First-principles data

Formula  Space group  Theory  Result
Mg2PdGa8  P4/mmm  r²SCAN  dNN(Pd–Ga) 2.56 Å; nearest-neighbour Ga–Ga distance 2.81 Å; dNN(Mg–Ga) 2.91 Å
Mg2PtCu  Fm-3m  r²SCAN  σ_abs/V for a small spherical nanoparticle in water at λ = 400–700 nm 21 μm²/μm³; σ_abs/V for a small spherical nanoparticle in water at λ = 700–1350 nm 1.9 μm²/μm³
TlCuFeF6  No. 5  r2SCAN+U  ⟨q_Bader⟩(Tl) 0.94 e; ⟨q_Bader⟩(Cu) 1.44 e; ⟨q_Bader⟩(Fe) 2.13 e; ⟨q_Bader⟩(F) -0.75 e
BaCa2Mg2Ga2  No. 166  r²SCAN  mean Bader basin volume V_Bader of Ba 33.8 Å^3; mean Bader basin volume V_Bader of Ca 17.2 Å^3; mean Bader basin volume V_Bader of Mg 14.6 Å^3; mean Bader basin volume V_Bader of Ga 56.5 Å^3
TlCeMgS3  No. 62  r2SCAN+rVV10  magnetization M 0.17 μ_B/atom
SmNiIn  No. 189  r²SCAN  real part of the dielectric function at 633 nm 2.8; ε2 at 633 nm 23
CuNiSbSe3  No. 19  r²SCAN  mean Bader basin volume V_Bader of Cu 14.4 Å^3; mean Bader basin volume V_Bader of Ni 13.6 Å^3; mean Bader basin volume V_Bader of Sb 25.3 Å^3; mean Bader basin volume V_Bader of Se 25.2 Å^3
Sc3Rh2Ir  No. 164  r²SCAN  wavelength of the dip in reflectivity 420 nm; dip reflectance 28 %